Relaxed structures from a DFT study of interstitial O near the interface of HfO2/SiO2 on Si(001) (model 2)

They can include metastable forms and reference structures, such as a clean host or a free molecule. Learned potentials proposed many of the starting structures, and made any amorphous part.

A periodic cell (H4Hf33O131Si122, charge -2), relaxed in r2SCAN:
290
Lattice="10.8885 0 0 0 10.8885 0 -0.2638 -0.329 39.0348" pbc="T T T"
O 7.932 7.982 0.229
O 2.701 8.112 0.317
O 2.667 2.579 0.386
Si 7.348 1.635 0.613
Si 1.623 6.924 0.632
Si 9.001 9.181 0.552
Si 8.963 3.452 0.704
Si 6.805 6.88 0.667
Si 1.565 1.434 0.757
Si 3.735 3.74 0.785
Si 3.824 9.221 0.759
Si 5.457 2.545 1.84
Si 10.751 8.048 1.758
Si 8.009 5.245 1.902
Si 10.756 2.556 1.958
Si 8.081 10.776 2.036
Si 2.607 5.331 2.078
Si 5.351 8.047 2.082
Si 2.662 10.754 2.073
Si 9.437 6.653 3.204
Si 4.089 1.237 3.32
Si 6.682 3.93 3.321
Si 1.191 3.962 3.347
Si 1.201 9.36 3.279
Si 9.503 1.169 3.388
Si 4.008 6.649 3.411
Si 6.686 9.453 3.395
Si 2.65 2.599 4.64
Si 8.095 8.022 4.632
Si 8.083 2.57 4.665
Si 5.354 5.27 4.73
Si 10.745 5.333 4.683
Si 2.588 8.027 4.672
Si 10.825 10.703 4.735
Si 5.339 10.776 4.765
Si 1.314 1.216 6.026
Si 9.414 3.946 6.043
Si 1.248 6.666 6.042
Si 6.733 6.665 6.025
Si 6.73 1.242 6.071
Si 3.974 3.935 6.074
Si 3.949 9.384 6.055
Si 9.432 9.358 6.061
Si 5.366 2.592 7.426
Si 10.816 2.578 7.368
Si 2.612 5.316 7.409
Si 8.066 5.309 7.408
Si 5.341 8.012 7.381
Si 10.795 8.01 7.422
Si 8.071 10.743 7.41
Si 2.623 10.751 7.428
Si 9.447 1.228 8.745
Si 4.008 1.215 8.761
Si 1.262 3.942 8.757
Si 6.719 3.967 8.794
Si 3.982 6.672 8.778
Si 9.428 6.654 8.774
Si 1.257 9.379 8.781
Si 6.703 9.364 8.752
Si 2.653 2.593 10.092
Si 8.128 2.618 10.129
Si 5.345 5.32 10.148
Si 10.774 5.286 10.123
Si 8.064 8.012 10.129
Si 5.354 10.728 10.106
Si 10.749 10.717 10.114
Si 2.629 8.039 10.158
Si 1.257 1.211 11.37
Si 6.755 1.206 11.401
Si 4.007 3.932 11.495
Si 1.222 6.654 11.472
Si 6.719 6.669 11.52
Si 4.012 9.405 11.52
Si 9.391 9.368 11.523
Si 9.462 3.972 11.572
Si 2.581 -0.082 12.772
Si 0.011 2.543 12.812
Si 5.436 2.532 12.776
Si 2.596 5.304 12.804
Si 8.043 5.324 12.947
Si 10.735 7.977 12.877
Si 5.407 8.066 12.893
Si 8.028 10.776 12.853
Si 9.483 1.22 14.133
Si 3.961 1.285 14.103
Si 3.985 6.66 14.125
Si 1.258 9.397 14.107
Si 1.362 3.871 14.23
Si 6.717 3.845 14.263
Si 6.66 9.516 14.335
Si 9.342 6.724 14.38
Si 4.947 4.93 15.341
Si 3.38 3.148 15.448
Si 10.545 4.959 15.388
Si 2.787 8.207 15.406
Si 10.647 10.575 15.453
Si 8.371 2.692 15.573
Si 4.871 10.58 15.56
Si 8.273 8.496 15.714
O 9.417 3.9 15.913
O 3.867 9.332 15.91
O 9.53 9.5 16.011
H 0.411 0.324 16.628
O 0.515 5.343 16.685
O 2.034 7.537 16.669
H 5.252 5.279 16.756
O 5.05 0.458 16.984
O 8.051 1.919 16.958
O 3.788 2.747 17.005
O 7.541 8.35 17.173
Si 1.198 6.48 17.565
Si 4.642 1.723 17.942
O -0.02 7.274 18.243
O 7.54 -0.156 18.48
Si 7.606 1.48 18.475
O 2.207 5.634 18.501
O 6.085 2.107 18.603
Si 7.573 9.12 18.628
O 3.905 7.467 19.042
O 3.584 1.531 19.166
O 4.168 10.016 19.337
O 8.92 8.655 19.376
O 6.315 8.548 19.487
O 8.641 2.036 19.572
Si 10.325 7.883 19.646
Si 3.125 6.2 19.707
Si 4.734 8.594 19.855
Si 3.63 0.341 20.247
O 4.262 5.202 20.223
O 0.586 8.774 20.261
O 10.442 3.831 20.551
O 9.914 6.593 20.592
O 2.214 -0.089 20.931
Si 9.645 2.43 20.853
O 6.839 5.736 20.88
O 2.052 6.573 20.876
O 10.721 1.171 21.01
Si 5.406 5.163 21.389
O 4.219 8.472 21.39
O 4.619 0.669 21.464
Hf 1.951 8.51 21.734
O 7.009 10.409 21.665
O 5.467 3.627 21.837
Hf 8.284 6.668 21.838
Si 1.009 0.558 21.938
Hf 0.273 5.236 21.865
O 8.759 2.483 22.211
O 9.163 8.615 22.213
Si 5.738 0.17 22.483
Si 7.788 9.358 22.649
O 5.011 5.985 22.749
O 6.874 7.979 22.699
O 0.674 10.02 22.684
O 1.671 1.573 22.945
O 9.291 5.437 22.927
O 0.603 7.35 22.905
O 0.031 3.638 23.012
O 2.054 5.011 23.077
O 6.22 1.43 23.381
O 2.917 8.242 23.527
Hf 4.932 7.786 23.677
O 5.414 9.982 23.671
Hf 5.472 3.329 23.763
Hf 9.179 3.347 23.986
O 8.241 10.137 23.99
Hf 1.647 3.217 24.137
Hf 10.44 8.906 24.123
O 3.658 2.695 24.287
O 7.267 4.006 24.268
Hf 1.967 6.564 24.436
O 8.956 7.78 25
Hf 6.829 0.38 25.204
O 0.62 5.194 25.245
O 3.82 6.592 25.161
O 8.336 1.859 25.314
O -0.069 2.432 25.264
O 6.172 7.529 25.328
O 0.641 7.766 25.474
O 0.2 10.306 25.492
O 5.214 4.356 25.78
O 5.822 1.987 25.89
O 9.129 4.487 25.963
O 2.117 3.474 26.123
Hf 10.019 6.365 26.105
Hf 9.885 0.843 26.385
Hf 3.855 2.511 26.397
Hf 7.171 3.633 26.415
O 5.849 10.054 26.441
Hf 7.525 8.527 26.527
O 8.32 10.435 26.528
Hf 5.165 6.256 26.714
O 2.888 0.802 26.949
Hf 0.278 3.715 27.044
O 3.29 8.696 27.302
Hf 1.561 9.854 27.288
O 6.851 5.288 27.464
O 8.965 7.49 27.514
O 9.756 2.354 27.764
O -0.011 5.61 27.823
O 6.184 7.882 27.926
O 0.034 0.076 28.012
O 3.885 3.342 28.173
O 3.808 6.09 28.169
Hf 4.766 9.895 28.193
O 7.215 2.794 28.276
O 0.854 8.188 28.357
O 1.17 2.582 28.452
O 4.778 0.935 28.797
Hf 2.845 1.665 29.118
O 2.541 10.326 29.116
Hf 2.732 7.648 29.188
Hf 10.08 7.152 29.259
O 6.563 10.082 29.297
Hf 7.251 4.472 29.548
Hf 10.541 1.43 29.608
O 8.967 5.471 29.649
Hf 6.567 1.32 29.698
Hf 4.1 4.715 29.802
O 4.465 8.522 29.775
O 5.974 5.989 29.922
O 8.587 0.883 29.985
Hf 6.392 8.002 30.072
O 5.596 3.221 30.215
O 8.59 8.327 30.152
O 2.841 3.289 30.459
O 2.767 6.047 30.479
O 1.541 1.212 30.602
O 10.577 10.4 30.81
O -0.073 6.41 30.948
O 1.757 8.264 30.879
O 10.616 2.915 30.993
O 7.958 3.771 31.238
Hf 8.64 10.146 31.195
Hf 9.787 4.672 31.506
Hf 1.695 10.182 31.452
O 6.368 1.172 31.624
O 6.788 9.273 31.76
O 3.633 -0.168 31.898
O 4.831 4.799 31.976
Hf 1.754 2.779 32.096
Hf 1.605 6.644 32.233
Hf 5.438 2.801 32.335
O 5.64 7.284 32.326
O 1.021 4.626 32.467
O 3.595 2.464 32.789
O 1.127 0.837 33.007
Si 4.775 6.032 33.002
Si 6.189 8.626 33.113
O 2.223 9.208 33.243
O 8.89 10.285 33.198
O 9.073 5.232 33.277
O 3.286 6.47 33.319
Si 3.571 10.098 33.398
O 0.315 7.265 33.599
O 4.969 9.384 33.832
O 6.19 3.19 34.132
O 7.38 8.413 34.194
O 5.654 5.767 34.336
Si 1.729 0.94 34.5
O 3.206 0.291 34.603
O 1.666 2.599 34.639
Si 8.552 9.508 34.565
Si 9.206 5.018 34.846
O 10.201 3.745 35.123
Si 6.276 4.467 35.076
Si -0.111 7.505 35.1
O 9.869 8.844 35.242
O 7.789 4.727 35.574
O 9.845 6.281 35.638
O 0.796 0.39 35.727
Si 0.803 3.525 35.663
O 7.911 10.406 35.796
O 1.617 4.88 35.882
O 1.201 7.504 36.111
O 5.37 4.346 36.427
Si 1.863 6.192 36.778
O 0.693 2.664 37.047
O 3.48 6.276 37.007
Si 0.238 1.108 37.055
O 9.521 1.061 37.167
Si 8.34 -0.035 37.272
Si 4.629 5.242 37.515
O 7.105 0.659 38.115
O 1.103 5.918 38.216
O 8.95 9.619 38.169
O 0.834 0.408 38.399
H 9.08 3.528 38.363
O 5.731 6.072 38.384
O 3.915 4.154 38.472
H 4.182 9.484 38.583

A periodic cell (H4Hf33O131Si122, charge -2), relaxed in HSE06:
290
Lattice="10.8885 0 0 0 10.8885 0 -0.2638 -0.329 39.0348" pbc="T T T"
O 7.969 7.98 0.267
O 2.748 8.096 0.325
O 2.685 2.575 0.406
Si 1.668 6.906 0.602
Si 9.044 9.163 0.622
Si 7.38 1.615 0.68
Si 6.838 6.883 0.7
Si 1.583 1.432 0.768
Si 8.981 3.435 0.755
Si 3.765 3.718 0.821
Si 3.859 9.209 0.775
Si 10.797 8.014 1.774
Si 5.482 2.523 1.877
Si 8.031 5.24 1.929
Si 10.783 2.542 1.991
Si 2.63 5.321 2.083
Si 5.38 8.043 2.111
Si 2.683 10.741 2.075
Si 8.111 10.756 2.092
Si 9.47 6.637 3.222
Si 4.106 1.217 3.337
Si 6.704 3.921 3.343
Si 1.23 9.345 3.288
Si 9.535 1.158 3.421
Si 1.218 3.957 3.363
Si 4.029 6.638 3.421
Si 6.705 9.441 3.433
Si 2.675 2.59 4.649
Si 8.125 8.008 4.646
Si 8.108 2.564 4.68
Si 5.374 5.261 4.742
Si 10.769 5.321 4.699
Si 2.614 8.018 4.681
Si -0.031 10.685 4.75
Si 5.355 10.766 4.787
Si 1.34 1.206 6.032
Si 1.271 6.66 6.049
Si 6.756 6.654 6.031
Si 6.752 1.236 6.079
Si 3.997 3.925 6.081
Si 9.437 3.938 6.056
Si 9.457 9.348 6.071
Si 3.968 9.373 6.069
Si -0.049 2.567 7.37
Si 5.39 2.587 7.431
Si 2.634 5.308 7.41
Si 8.088 5.301 7.413
Si 5.365 8.002 7.383
Si 10.818 8.002 7.427
Si 2.646 10.743 7.434
Si 8.094 10.735 7.41
Si 9.468 1.222 8.742
Si 6.724 9.358 8.748
Si 4.03 1.21 8.759
Si 1.283 3.936 8.753
Si 6.74 3.962 8.794
Si 9.448 6.649 8.773
Si 4.002 6.664 8.774
Si 1.277 9.375 8.782
Si 2.675 2.589 10.085
Si 8.152 2.613 10.121
Si 5.364 5.314 10.142
Si 10.795 5.28 10.114
Si 2.65 8.033 10.15
Si 8.084 8.008 10.121
Si 5.376 10.722 10.097
Si 10.766 10.713 10.108
Si 1.275 1.211 11.356
Si 6.776 1.202 11.383
Si 4.025 3.929 11.486
Si 1.24 6.65 11.458
Si 6.735 6.667 11.505
Si 4.031 9.4 11.506
Si 9.408 9.366 11.512
Si 9.484 3.969 11.56
Si 2.598 -0.086 12.749
Si 0.034 2.544 12.798
Si 5.458 2.527 12.755
Si 2.614 5.303 12.788
Si 8.045 10.775 12.835
Si 8.061 5.324 12.923
Si 10.752 7.974 12.857
Si 5.424 8.063 12.875
Si 9.502 1.221 14.108
Si 3.978 1.283 14.071
Si 4.001 6.66 14.104
Si 1.276 9.395 14.082
Si 6.739 3.843 14.232
Si 1.381 3.875 14.215
Si 6.672 9.515 14.309
Si 9.354 6.724 14.352
Si 4.965 4.923 15.304
Si 3.398 3.145 15.41
Si 10.558 4.967 15.366
Si 2.801 8.208 15.383
Si 10.663 10.572 15.422
Si 8.392 2.699 15.54
Si 4.884 10.58 15.528
Si 8.286 8.497 15.685
O 9.432 3.907 15.878
O 3.882 9.333 15.873
O 9.548 9.493 15.962
H 0.422 0.315 16.602
O 2.041 7.542 16.642
H 5.272 5.268 16.718
O 0.511 5.369 16.664
O 5.066 0.465 16.944
O 8.067 1.923 16.917
O 3.804 2.745 16.964
O 7.556 8.366 17.142
Si 1.201 6.498 17.546
Si 4.66 1.728 17.903
O -0.006 7.299 18.229
Si 7.626 1.493 18.435
O 7.567 -0.142 18.452
O 2.203 5.645 18.48
O 6.104 2.114 18.556
Si 7.576 9.134 18.598
O 3.916 7.458 18.999
O 3.61 1.549 19.133
O 4.137 10.029 19.256
O 6.296 8.58 19.437
O 8.909 8.65 19.355
O 8.662 2.062 19.52
Si 10.323 7.894 19.63
Si 3.13 6.205 19.682
Si 4.71 8.618 19.792
Si 3.624 0.343 20.195
O 4.259 5.204 20.199
O 0.578 8.78 20.257
O 10.466 3.85 20.519
O 9.908 6.603 20.568
Si 9.656 2.458 20.809
O 2.201 -0.067 20.871
O 6.82 5.705 20.904
O 2.06 6.585 20.85
O 10.716 1.189 20.978
O 4.169 8.527 21.316
O 4.612 0.636 21.421
Si 5.367 5.173 21.399
O 6.991 10.39 21.644
Hf 1.965 8.521 21.712
Hf 0.277 5.257 21.843
Hf 8.271 6.676 21.808
Si 1.016 0.583 21.889
O 5.374 3.652 21.89
O 8.753 2.521 22.149
O 9.155 8.628 22.198
Si 5.717 0.137 22.453
Si 7.777 9.357 22.636
O 4.957 6.057 22.703
O 6.871 7.977 22.689
O 0.695 10.055 22.666
O 1.689 1.613 22.87
O 9.286 5.458 22.893
O 0.611 7.367 22.889
O 0.025 3.673 22.988
O 2.043 5.025 23.09
O 6.185 1.399 23.355
O 2.927 8.228 23.506
Hf 4.94 7.785 23.702
O 5.394 9.963 23.652
Hf 5.435 3.26 23.792
Hf 9.159 3.368 23.936
O 8.203 10.156 23.966
Hf 1.628 3.207 24.121
Hf 10.461 8.917 24.089
O 3.625 2.658 24.349
O 7.214 3.986 24.255
Hf 1.981 6.576 24.434
O 8.946 7.833 24.938
Hf 6.8 0.377 25.192
O 8.307 1.868 25.249
O -0.078 2.436 25.162
O 3.822 6.611 25.202
O 0.646 5.223 25.29
O 6.184 7.474 25.319
O 0.622 7.765 25.44
O 0.202 10.277 25.534
O 5.196 4.309 25.847
O 9.11 4.545 25.841
O 5.778 1.964 25.877
O 2.091 3.456 26.134
Hf 9.981 6.414 26.05
Hf 9.885 0.865 26.315
Hf 7.203 3.589 26.396
O 5.83 10.032 26.45
Hf 3.824 2.55 26.469
Hf 7.515 8.55 26.463
O 8.301 10.471 26.481
Hf 5.174 6.202 26.756
Hf 0.254 3.844 27.001
O 2.843 0.874 27.098
O 8.966 7.562 27.431
O 3.198 8.765 27.409
Hf 1.444 9.889 27.415
O 9.706 2.491 27.503
O 6.881 5.2 27.51
O -0.171 5.697 27.808
O 6.228 7.797 27.867
O 0.052 0.34 28.009
O 7.166 2.683 28.212
O 3.775 6.041 28.158
O 3.811 3.273 28.329
Hf 4.779 9.849 28.259
O 0.811 8.267 28.492
O 1.104 2.917 28.581
O 4.658 0.834 29.025
Hf 2.69 1.647 29.171
Hf 2.793 7.563 29.215
O 6.555 10.056 29.239
Hf 9.938 7.277 29.266
O 2.374 10.361 29.276
Hf 10.265 2.012 29.478
Hf 6.612 1.216 29.568
O 9.347 3.892 29.599
Hf 7.319 4.43 29.551
O 4.537 8.398 29.717
O 8.708 0.802 29.759
O 5.761 5.807 29.944
O 8.19 6.276 29.853
Hf 6.664 7.763 29.917
O 8.651 8.676 29.899
Hf 4.119 4.56 29.968
O 5.725 3.107 30.244
O 1.15 1.24 30.505
O 2.697 5.878 30.46
O 2.918 2.981 30.822
O -0.2 6.28 30.853
O 1.896 8.182 31.012
Hf 1.528 10.163 31.219
O 10.477 9.956 31.304
Hf 8.556 10.257 31.278
O 6.952 1.097 31.521
O 10.365 2.667 31.534
O 7.712 3.999 31.554
Hf 9.701 4.604 31.575
O 6.938 8.914 31.69
O 3.328 10.416 32.044
Hf 1.388 2.62 32.108
Hf 1.537 6.478 32.139
O 4.838 4.599 32.174
Hf 6.132 2.831 32.329
O 0.876 4.529 32.442
O 5.412 7.271 32.624
O 1.169 0.675 33.007
O 4.684 1.563 32.964
Si 4.681 5.9 33.148
Si 6.216 8.593 33.112
Si 4.2 0.073 33.267
O 9.108 5.376 33.326
O 3.131 6.229 33.325
O 8.645 10.368 33.335
O 0.545 7.474 33.565
O 5.312 9.828 33.638
O 6.557 3.229 34.244
O 7.353 8.32 34.252
Si 1.737 0.843 34.498
O 1.631 2.546 34.49
O 5.495 5.634 34.522
O 3.207 0.229 34.609
Si 8.48 9.461 34.627
Si 9.264 5.12 34.874
O 10.208 3.782 35.09
Si 0.016 7.583 35.057
Si 6.393 4.48 35.203
O 9.894 8.849 35.196
Si 0.817 3.513 35.582
O 10.049 6.32 35.609
O 0.831 0.331 35.733
O 7.867 4.963 35.674
O 1.666 4.836 35.839
O 7.864 10.256 35.94
O 1.337 7.514 36.073
O 5.547 4.24 36.583
Si 1.937 6.161 36.73
O 0.73 2.623 36.94
Si 0.249 1.081 37.038
O 3.555 6.178 36.966
O 9.536 1.018 37.122
Si 8.364 -0.079 37.342
Si 4.704 5.189 37.554
O 7.152 0.641 38.189
O 1.17 5.92 38.173
O 9.036 9.637 38.272
O 0.846 0.436 38.399
H 9.094 3.485 38.406
O 5.743 6.086 38.431
O 3.96 4.136 38.521
H 4.224 9.475 38.604

A periodic cell (H4Hf33O131Si122, charge -1, net moment 1 μB), relaxed in HSE06:
290
Lattice="10.8885 0 0 0 10.8885 0 -0.2638 -0.329 39.0348" pbc="T T T"
O 7.969 7.989 0.278
O 2.747 8.106 0.33
O 2.687 2.582 0.414
Si 1.671 6.912 0.579
Si 9.044 9.173 0.605
Si 7.386 1.627 0.657
Si 8.987 3.449 0.731
Si 6.833 6.889 0.681
Si 1.582 1.437 0.753
Si 3.764 3.729 0.807
Si 3.862 9.221 0.753
Si 10.8 8.023 1.776
Si 5.487 2.528 1.878
Si 8.035 5.246 1.92
Si 10.781 2.554 1.984
Si 2.627 5.332 2.083
Si 5.378 8.054 2.103
Si 2.687 10.748 2.068
Si 8.111 10.77 2.091
Si 9.47 6.643 3.211
Si 4.108 1.223 3.327
Si 6.708 3.931 3.334
Si 1.233 9.355 3.279
Si 9.535 1.171 3.413
Si 1.219 3.964 3.352
Si 4.028 6.65 3.412
Si 6.708 9.447 3.42
Si 2.676 2.596 4.649
Si 8.127 8.013 4.646
Si 8.109 2.575 4.683
Si 5.376 5.27 4.738
Si 10.77 5.329 4.698
Si 2.614 8.03 4.683
Si -0.031 10.694 4.747
Si 5.359 10.774 4.785
Si 1.339 1.214 6.028
Si 1.271 6.668 6.044
Si 6.755 6.662 6.027
Si 6.752 1.245 6.075
Si 3.998 3.935 6.074
Si 9.439 3.948 6.052
Si 3.971 9.383 6.064
Si 9.458 9.357 6.065
Si -0.048 2.576 7.373
Si 5.389 2.596 7.433
Si 2.635 5.316 7.411
Si 8.088 5.311 7.415
Si 5.366 8.012 7.386
Si 10.817 8.01 7.43
Si 8.096 10.743 7.412
Si 2.646 10.753 7.435
Si 9.468 1.231 8.74
Si 6.726 9.367 8.746
Si 4.029 1.219 8.758
Si 1.283 3.946 8.752
Si 6.742 3.97 8.792
Si 4.002 6.673 8.773
Si 9.447 6.658 8.774
Si 1.279 9.383 8.779
Si 2.675 2.599 10.09
Si 8.151 2.62 10.126
Si 5.365 5.324 10.144
Si 10.796 5.289 10.12
Si 8.083 8.018 10.128
Si 5.376 10.732 10.101
Si 10.769 10.722 10.111
Si 2.649 8.04 10.154
Si 1.276 1.221 11.357
Si 6.774 1.211 11.386
Si 4.026 3.94 11.485
Si 1.239 6.66 11.461
Si 6.733 6.675 11.508
Si 4.03 9.409 11.505
Si 9.408 9.378 11.512
Si 9.482 3.977 11.561
Si 2.598 -0.077 12.757
Si 8.044 -0.103 12.844
Si 5.457 2.54 12.763
Si 0.033 2.55 12.806
Si 2.615 5.312 12.795
Si 8.06 5.333 12.93
Si 10.751 7.984 12.864
Si 5.419 8.072 12.883
Si 9.502 1.228 14.115
Si 3.978 1.292 14.072
Si 3.999 6.668 14.113
Si 1.274 9.406 14.085
Si 1.388 3.877 14.215
Si 6.739 3.855 14.239
Si 6.671 9.522 14.309
Si 9.352 6.734 14.353
Si 4.971 4.938 15.318
Si 3.406 3.155 15.427
Si 10.56 4.973 15.371
Si 2.793 8.214 15.4
Si 10.666 10.582 15.436
Si 4.882 10.589 15.541
Si 8.39 2.703 15.555
Si 8.284 8.506 15.7
O 9.432 3.913 15.87
O 3.88 9.341 15.867
O 9.548 9.5 15.955
H 0.423 0.323 16.615
O 2.022 7.558 16.647
H 5.282 5.288 16.729
O 0.528 5.373 16.651
O 5.063 0.481 16.942
O 8.063 1.925 16.921
O 3.81 2.754 16.971
O 7.548 8.374 17.142
Si 1.198 6.499 17.561
Si 4.66 1.735 17.923
O -0.023 7.281 18.232
O 7.558 -0.14 18.445
Si 7.627 1.493 18.45
O 2.214 5.645 18.471
O 6.107 2.12 18.559
Si 7.57 9.137 18.611
O 3.911 7.462 18.985
O 3.604 1.554 19.138
O 4.14 10.039 19.241
O 8.913 8.657 19.343
O 6.288 8.58 19.432
O 8.669 2.061 19.52
Si 10.315 7.886 19.641
Si 3.136 6.206 19.682
Si 4.7 8.623 19.784
Si 3.619 0.339 20.2
O 4.273 5.209 20.186
O 0.581 8.77 20.247
O 10.468 3.85 20.513
O 9.895 6.597 20.573
Si 9.661 2.461 20.818
O 2.062 6.578 20.843
O 2.196 -0.071 20.864
O 6.826 5.697 20.912
O 10.716 1.187 20.98
O 4.152 8.536 21.302
O 4.614 0.632 21.417
Si 5.368 5.174 21.402
O 6.987 10.378 21.637
Hf 1.962 8.514 21.717
Hf 8.27 6.663 21.832
Si 1.014 0.577 21.892
O 5.362 3.655 21.896
Hf 0.279 5.249 21.854
O 8.748 2.522 22.147
O 9.152 8.619 22.188
Si 5.716 0.127 22.453
Si 7.778 9.35 22.634
O 4.948 6.07 22.692
O 6.871 7.972 22.697
O 0.692 10.046 22.661
O 1.695 1.6 22.873
O 9.297 5.447 22.909
O 0.61 7.357 22.886
O 0.029 3.653 22.98
O 2.042 5.018 23.089
O 6.19 1.388 23.351
O 2.927 8.22 23.505
O 5.391 9.955 23.65
Hf 4.941 7.781 23.716
Hf 5.438 3.245 23.795
Hf 9.163 3.361 23.94
O 8.208 10.153 23.958
Hf 1.631 3.197 24.122
Hf 10.46 8.913 24.093
O 3.626 2.646 24.349
O 7.216 3.978 24.253
Hf 1.981 6.568 24.437
O 8.945 7.825 24.935
Hf 6.806 0.369 25.192
O 8.31 1.86 25.249
O -0.075 2.429 25.164
O 3.822 6.604 25.206
O 0.644 5.213 25.285
O 6.186 7.46 25.325
O 0.62 7.757 25.438
O 0.204 10.27 25.533
O 5.197 4.299 25.847
O 9.109 4.535 25.842
O 5.779 1.955 25.873
Hf 9.98 6.403 26.048
O 2.096 3.453 26.134
Hf 9.888 0.857 26.316
Hf 7.204 3.582 26.397
O 5.836 10.021 26.449
Hf 3.825 2.539 26.469
Hf 7.516 8.54 26.465
O 8.306 10.46 26.476
Hf 5.174 6.19 26.76
Hf 0.257 3.835 27.001
O 2.835 0.868 27.098
O 8.966 7.55 27.431
O 3.201 8.755 27.413
Hf 1.447 9.881 27.418
O 9.707 2.484 27.503
O 6.881 5.192 27.513
O -0.169 5.689 27.805
O 6.225 7.791 27.87
O 0.051 0.33 28.01
O 7.164 2.674 28.212
O 3.775 6.028 28.166
O 3.813 3.263 28.33
Hf 4.788 9.832 28.259
O 0.813 8.256 28.494
O 1.105 2.908 28.582
O 4.659 0.821 29.016
Hf 2.691 1.636 29.169
Hf 2.796 7.555 29.219
O 6.561 10.047 29.245
Hf 9.943 7.264 29.263
O 2.372 10.352 29.278
Hf 10.266 2.002 29.476
Hf 6.61 1.207 29.566
O 9.346 3.883 29.599
Hf 7.319 4.42 29.551
O 4.539 8.387 29.722
O 8.706 0.794 29.757
O 5.763 5.797 29.948
O 8.195 6.263 29.858
Hf 6.667 7.748 29.918
O 8.653 8.662 29.897
Hf 4.119 4.551 29.967
O 5.724 3.098 30.247
O 1.151 1.232 30.504
O 2.701 5.869 30.469
O 2.919 2.974 30.82
O -0.195 6.268 30.854
O 1.897 8.173 31.016
Hf 1.526 10.154 31.217
O 10.475 9.952 31.301
Hf 8.554 10.245 31.265
O 6.946 1.086 31.521
O 10.366 2.661 31.531
O 7.712 3.99 31.559
Hf 9.699 4.595 31.572
O 6.937 8.898 31.693
O 3.324 10.414 32.048
Hf 1.389 2.613 32.102
Hf 1.538 6.467 32.137
O 4.837 4.589 32.182
Hf 6.133 2.82 32.327
O 0.874 4.52 32.451
O 5.404 7.26 32.639
O 1.163 0.671 33.008
O 4.685 1.558 32.979
Si 6.21 8.583 33.112
Si 4.673 5.888 33.155
Si 4.2 0.066 33.27
O 9.109 5.371 33.329
O 3.124 6.214 33.34
O 8.647 10.361 33.328
O 0.54 7.473 33.563
O 5.31 9.819 33.642
O 6.568 3.218 34.248
O 7.349 8.313 34.257
Si 1.737 0.834 34.494
O 1.634 2.537 34.498
O 5.484 5.62 34.536
O 3.203 0.217 34.615
Si 8.478 9.453 34.614
Si 9.265 5.117 34.875
Si 0.01 7.581 35.049
O 10.206 3.777 35.104
Si 6.4 4.471 35.198
O 9.886 8.845 35.204
Si 0.819 3.508 35.576
O 10.055 6.314 35.615
O 0.825 0.326 35.733
O 7.869 4.963 35.681
O 1.674 4.829 35.837
O 7.863 10.261 35.93
O 1.334 7.518 36.071
O 5.559 4.23 36.591
Si 1.938 6.163 36.705
O 0.735 2.625 36.946
Si 0.248 1.086 37.026
O 3.554 6.184 36.962
O 9.534 1.03 37.134
Si 8.364 -0.071 37.32
Si 4.708 5.194 37.532
O 7.15 0.64 38.182
O 1.176 5.921 38.164
O 9.033 9.647 38.267
O 0.842 0.437 38.397
H 9.11 3.504 38.387
O 5.741 6.099 38.419
O 3.966 4.154 38.524
H 4.224 9.483 38.581
